Calculated properties

Compound, Space group, System, Functional, Result
Cd2Ge2AsP3, "C2, #5", -, "AMSET without the carriers' screening of phonons (r2SCAN's bands fitted to HSE06's, with spin-orbit coupling)", Seebeck coefficient with 10¹⁹ electrons per cm³ at 600 K by AMSET -129 μV/K; rate at which polar phonons scatter electrons in the pure crystal at 600 K 14.0 per ps; share of polar phonons in the pure crystal's scattering of electrons at 600 K 90 %; conductivity with 10¹⁹ electrons per cm³ at 600 K by AMSET 692 S/cm
Ag2MgSiSe4, "I-4, #82", "temperature: 600, bands: hse06, carriers: electrons, doping: 19", "AMSET without the carriers' screening of phonons (r2SCAN's bands fitted to HSE06's, with spin-orbit coupling)", Seebeck coefficient with 10¹⁹ electrons per cm³ at 600 K by AMSET -184 μV/K; peak power factor with electrons at 600 K by AMSET 4.1 μW/(cm K²); peak power factor with electrons at 600 K by AMSET along the best axis 4.2 μW/(cm K²); ratio of the best axis's peak power factor with electrons at 600 K by AMSET to the worst axis's at that doping 1.0; peak figure of merit with electrons at 600 K for an assumed lattice 0.21
Bi2SeS2, "Pnma, #62", "temperature: 600, bands: hse06, carriers: electrons, doping: 19", "AMSET without the carriers' screening of phonons (r2SCAN's bands fitted to HSE06's, with spin-orbit coupling)", Seebeck coefficient with 10¹⁹ electrons per cm³ at 600 K by AMSET -309 μV/K; peak power factor with electrons at 600 K by AMSET 3.9 μW/(cm K²); peak power factor with electrons at 600 K by AMSET along the best axis 4.7 μW/(cm K²); ratio of the best axis's peak power factor with electrons at 600 K by AMSET to the worst axis's at that doping 1.7; peak figure of merit with electrons at 600 K for an assumed lattice 0.21
Ga2GeSe, "I-42d, #122", -, "AMSET without the carriers' screening of phonons (r2SCAN's bands fitted to HSE06's, with spin-orbit coupling)", Seebeck coefficient with 10¹⁹ electrons per cm³ at 600 K by AMSET -124 μV/K; rate at which polar phonons scatter electrons in the pure crystal at 600 K 18.7 per ps; share of polar phonons in the pure crystal's scattering of electrons at 600 K 90 %; conductivity with 10¹⁹ electrons per cm³ at 600 K by AMSET 761 S/cm
Cu2MgSnTe4, "I-42m, #121", "temperature: 600, carriers: electrons, doping: 19", "AMSET, without screening, in r2SCAN with spin-orbit coupling", Seebeck coefficient with 10¹⁹ electrons per cm³ at 600 K by AMSET -251 μV/K
Cu2InGaTe4, "I-4, #82", -, "AMSET without the carriers' screening of phonons (r2SCAN's bands fitted to HSE06's, with spin-orbit coupling)", Seebeck coefficient with 10¹⁹ electrons per cm³ at 600 K by AMSET -137 μV/K; rate at which polar phonons scatter electrons in the pure crystal at 600 K 17.5 per ps
GaAlSnTe, "Cc, #9", -, "AMSET without the carriers' screening of phonons (r2SCAN's bands fitted to HSE06's, with spin-orbit coupling)", Seebeck coefficient with 10¹⁹ electrons per cm³ at 600 K by AMSET -294 μV/K; rate at which polar phonons scatter electrons in the pure crystal at 600 K 18.8 per ps; share of polar phonons in the pure crystal's scattering of electrons at 600 K 76 %; conductivity with 10¹⁹ electrons per cm³ at 600 K by AMSET 357 S/cm
Ba4In2Te2Se5, Imm2, "temperature: 600, bands: hse06, carriers: electrons, doping: 19", "AMSET without the carriers' screening of phonons (r2SCAN's bands fitted to HSE06's, with spin-orbit coupling)", Seebeck coefficient with 10¹⁹ electrons per cm³ at 600 K by AMSET -304 μV/K; peak power factor with electrons at 600 K by AMSET 2.3 μW/(cm K²); peak power factor with electrons at 600 K by AMSET along the best axis 6.5 μW/(cm K²); ratio of the best axis's peak power factor with electrons at 600 K by AMSET to the worst axis's at that doping 1000; peak figure of merit with electrons at 600 K for an assumed lattice 0.12
ZnGeAsP, "I2_12_12_1, #24", -, "AMSET without the carriers' screening of phonons (r2SCAN's bands fitted to HSE06's, with spin-orbit coupling)", Seebeck coefficient with 10¹⁹ electrons per cm³ at 600 K by AMSET -372 μV/K; rate at which polar phonons scatter electrons in the pure crystal at 600 K 17.2 per ps
ordered Mg0.75Cd0.25Te, "P-4m2, #115", "temperature: 600, bands: hse06, carriers: electrons, doping: 19", "AMSET (r2SCAN's bands fitted to HSE06's, with spin-orbit coupling)", Seebeck coefficient with 10¹⁹ electrons per cm³ at 600 K by AMSET -180 μV/K
AgGaTeSe, Cc, -, "AMSET without the carriers' screening of phonons (r2SCAN's bands fitted to HSE06's, with spin-orbit coupling)", Seebeck coefficient with 10¹⁹ electrons per cm³ at 600 K by AMSET -138 μV/K; rate at which polar phonons scatter electrons in the pure crystal at 600 K 39.7 per ps; share of polar phonons in the pure crystal's scattering of electrons at 600 K 93 %
MgHg2Te3, "Imm2, #44", "temperature: 600, bands: hse06, carriers: electrons, doping: 19", "AMSET without the carriers' screening of phonons (r2SCAN's bands fitted to HSE06's, with spin-orbit coupling)", Seebeck coefficient with 10¹⁹ electrons per cm³ at 600 K by AMSET -107 μV/K; peak power factor with electrons at 600 K by AMSET 3.4 μW/(cm K²); peak power factor with electrons at 600 K by AMSET along the best axis 3.8 μW/(cm K²); ratio of the best axis's peak power factor with electrons at 600 K by AMSET to the worst axis's at that doping 1.2; peak figure of merit with electrons at 600 K for an assumed lattice 0.18
CuBeGaSe3, "I-42d, #122", "temperature: 600, bands: hse06, carriers: electrons, doping: 19", "AMSET without the carriers' screening of phonons (r2SCAN's bands fitted to HSE06's, with spin-orbit coupling)", Seebeck coefficient with 10¹⁹ electrons per cm³ at 600 K by AMSET -186 μV/K; peak power factor with electrons at 600 K by AMSET 5.5 μW/(cm K²); peak power factor with electrons at 600 K by AMSET along the best axis 6.5 μW/(cm K²); ratio of the best axis's peak power factor with electrons at 600 K by AMSET to the worst axis's at that doping 1.9; peak figure of merit with electrons at 600 K for an assumed lattice 0.28
ordered RuSe0.5S1.5, "R-3, #148", "temperature: 600, bands: hse06, carriers: electrons, doping: 19", "AMSET without the carriers' screening of phonons (r2SCAN's bands fitted to HSE06's, with spin-orbit coupling)", Seebeck coefficient with 10¹⁹ electrons per cm³ at 600 K by AMSET -265 μV/K; peak power factor with electrons at 600 K by AMSET 20.5 μW/(cm K²); peak power factor with electrons at 600 K by AMSET along the best axis 21.3 μW/(cm K²); ratio of the best axis's peak power factor with electrons at 600 K by AMSET to the worst axis's at that doping 1.1; peak figure of merit with electrons at 600 K for an assumed lattice 0.73
BiInS3, P21/m, "temperature: 600, bands: hse06, carriers: electrons, doping: 19", "AMSET without the carriers' screening of phonons (r2SCAN's bands fitted to HSE06's, without spin-orbit coupling)", Seebeck coefficient with 10¹⁹ electrons per cm³ at 600 K by AMSET -293 μV/K; peak power factor with electrons at 600 K by AMSET 4.7 μW/(cm K²); peak power factor with electrons at 600 K by AMSET along the best axis 9.7 μW/(cm K²); ratio of the best axis's peak power factor with electrons at 600 K by AMSET to the worst axis's at that doping 7.9; peak figure of merit with electrons at 600 K for an assumed lattice 0.24
CuCdAlTe3, "Cm, #8", -, "AMSET without the carriers' screening of phonons (r2SCAN's bands fitted to HSE06's, with spin-orbit coupling)", Seebeck coefficient with 10¹⁹ electrons per cm³ at 600 K by AMSET -178 μV/K; rate at which polar phonons scatter electrons in the pure crystal at 600 K 46.1 per ps; share of polar phonons in the pure crystal's scattering of electrons at 600 K 92 %
Y2CSe, "P6_3/mmc, #194", "temperature: 600, bands: hse06, carriers: electrons, doping: 19", "AMSET without the carriers' screening of phonons (r2SCAN's bands fitted to HSE06's, with spin-orbit coupling)", Seebeck coefficient with 10¹⁹ electrons per cm³ at 600 K by AMSET -339 μV/K; peak power factor with electrons at 600 K by AMSET 19.3 μW/(cm K²); peak power factor with electrons at 600 K by AMSET along the best axis 24.0 μW/(cm K²); ratio of the best axis's peak power factor with electrons at 600 K by AMSET to the worst axis's at that doping 2.4; peak figure of merit with electrons at 600 K for an assumed lattice 0.69
chalcopyrite CuGaTe2, I-42d, "temperature: 600, carriers: electrons, doping: 19", "AMSET, without screening, in r2SCAN with spin-orbit coupling", Seebeck coefficient with 10¹⁹ electrons per cm³ at 600 K by AMSET -259 μV/K
Cu4HfSe4, P-43m, "temperature: 600, bands: hse06, carriers: electrons, doping: 19", "AMSET without the carriers' screening of phonons (r2SCAN's bands fitted to HSE06's, with spin-orbit coupling)", Seebeck coefficient with 10¹⁹ electrons per cm³ at 600 K by AMSET -486 μV/K; peak power factor with electrons at 600 K by AMSET 34.9 μW/(cm K²); peak power factor with electrons at 600 K by AMSET along the best axis 34.9 μW/(cm K²); ratio of the best axis's peak power factor with electrons at 600 K by AMSET to the worst axis's at that doping 1.0; peak figure of merit with electrons at 600 K for an assumed lattice 1.00
ZnSiAs2, P-4m2, -, "AMSET without the carriers' screening of phonons (r2SCAN's bands fitted to HSE06's, with spin-orbit coupling)", Seebeck coefficient with 10¹⁹ electrons per cm³ at 600 K by AMSET -253 μV/K; rate at which polar phonons scatter electrons in the pure crystal at 600 K 16.4 per ps; share of polar phonons in the pure crystal's scattering of electrons at 600 K 79 %
zinc-blende ZnS, F-43m, "temperature: 600, bands: hse06, carriers: electrons, doping: 19", "AMSET without the carriers' screening of phonons (r2SCAN's bands fitted to HSE06's, with spin-orbit coupling)", Seebeck coefficient with 10¹⁹ electrons per cm³ at 600 K by AMSET -191 μV/K; peak power factor with electrons at 600 K by AMSET 3.8 μW/(cm K²); peak power factor with electrons at 600 K by AMSET along the best axis 3.8 μW/(cm K²); ratio of the best axis's peak power factor with electrons at 600 K by AMSET to the worst axis's at that doping 1.0; peak figure of merit with electrons at 600 K for an assumed lattice 0.19
Cu2SiTe3, Cc, -, "AMSET without the carriers' screening of phonons (r2SCAN's bands fitted to HSE06's, with spin-orbit coupling)", Seebeck coefficient with 10¹⁹ electrons per cm³ at 600 K by AMSET -323 μV/K; rate at which polar phonons scatter electrons in the pure crystal at 600 K 16.8 per ps; share of polar phonons in the pure crystal's scattering of electrons at 600 K 58 %; conductivity with 10¹⁹ electrons per cm³ at 600 K by AMSET 114 S/cm
CuHg2AlTe4, "I-4, #82", "temperature: 600, bands: hse06, carriers: electrons, doping: 19", "AMSET without the carriers' screening of phonons (r2SCAN's bands fitted to HSE06's, with spin-orbit coupling)", Seebeck coefficient with 10¹⁹ electrons per cm³ at 600 K by AMSET -110 μV/K
SiTeS, P21/c, -, "AMSET without the carriers' screening of phonons (r2SCAN's bands fitted to HSE06's, with spin-orbit coupling)", Seebeck coefficient with 10¹⁹ electrons per cm³ at 600 K by AMSET -464 μV/K; rate at which polar phonons scatter electrons in the pure crystal at 600 K 86.7 per ps; share of polar phonons in the pure crystal's scattering of electrons at 600 K 81 %
HfSe2 (hafnium diselenide), "P-3m1, #164", "temperature: 600, bands: hse06, carriers: electrons, doping: 19", "AMSET without the carriers' screening of phonons (r2SCAN's bands fitted to HSE06's, with spin-orbit coupling)", Seebeck coefficient with 10¹⁹ electrons per cm³ at 600 K by AMSET -456 μV/K; peak power factor with electrons at 600 K by AMSET 28.2 μW/(cm K²); peak power factor with electrons at 600 K by AMSET along the best axis 42.3 μW/(cm K²); ratio of the best axis's peak power factor with electrons at 600 K by AMSET to the worst axis's at that doping 47.6; peak figure of merit with electrons at 600 K for an assumed lattice 0.77
CdGa4As4Se, "R3m, #160", -, "AMSET without the carriers' screening of phonons (r2SCAN's bands fitted to HSE06's, with spin-orbit coupling)", Seebeck coefficient with 10¹⁹ electrons per cm³ at 600 K by AMSET -94 μV/K; rate at which polar phonons scatter electrons in the pure crystal at 600 K 15.7 per ps; share of polar phonons in the pure crystal's scattering of electrons at 600 K 92 %; conductivity with 10¹⁹ electrons per cm³ at 600 K by AMSET 938 S/cm
CdGaSbTe, "R3m, #160", -, "AMSET without the carriers' screening of phonons (r2SCAN's bands fitted to HSE06's, with spin-orbit coupling)", Seebeck coefficient with 10¹⁹ electrons per cm³ at 600 K by AMSET -96 μV/K; rate at which polar phonons scatter electrons in the pure crystal at 600 K 15.0 per ps; share of polar phonons in the pure crystal's scattering of electrons at 600 K 88 %
chalcopyrite cadmium germanium phosphide, "I-42d, #122", -, "AMSET without the carriers' screening of phonons (r2SCAN's bands fitted to HSE06's, with spin-orbit coupling)", Seebeck coefficient with 10¹⁹ electrons per cm³ at 600 K by AMSET -394 μV/K; rate at which polar phonons scatter electrons in the pure crystal at 600 K 29.0 per ps; share of polar phonons in the pure crystal's scattering of electrons at 600 K 84 %; conductivity with 10¹⁹ electrons per cm³ at 600 K by AMSET 168 S/cm
Ga2SbP, I-42d, -, "AMSET without the carriers' screening of phonons (r2SCAN's bands fitted to HSE06's, with spin-orbit coupling)", Seebeck coefficient with 10¹⁹ electrons per cm³ at 600 K by AMSET -390 μV/K; rate at which polar phonons scatter electrons in the pure crystal at 600 K 17.3 per ps
YScSe3, "Pnma, #62", "temperature: 600, bands: hse06, carriers: electrons, doping: 19", "AMSET without the carriers' screening of phonons (r2SCAN's bands fitted to HSE06's, with spin-orbit coupling)", Seebeck coefficient with 10¹⁹ electrons per cm³ at 600 K by AMSET -448 μV/K; peak power factor with electrons at 600 K by AMSET 4.6 μW/(cm K²); peak power factor with electrons at 600 K by AMSET along the best axis 8.0 μW/(cm K²); ratio of the best axis's peak power factor with electrons at 600 K by AMSET to the worst axis's at that doping 2.8; peak figure of merit with electrons at 600 K for an assumed lattice 0.25
NaLaSe4, "P4/nbm, #125", "temperature: 600, carriers: electrons, doping: 19", "AMSET, without screening, in r2SCAN with spin-orbit coupling", Seebeck coefficient with 10¹⁹ electrons per cm³ at 600 K by AMSET -543 μV/K
Bi2Se2S, "R-3m, #166", -, "AMSET without the carriers' screening of phonons (r2SCAN's bands fitted to HSE06's, with spin-orbit coupling)", Seebeck coefficient with 10¹⁹ electrons per cm³ at 600 K by AMSET -202 μV/K; rate at which polar phonons scatter electrons in the pure crystal at 600 K 106.0 per ps; share of polar phonons in the pure crystal's scattering of electrons at 600 K 94 %; conductivity with 10¹⁹ electrons per cm³ at 600 K by AMSET 102 S/cm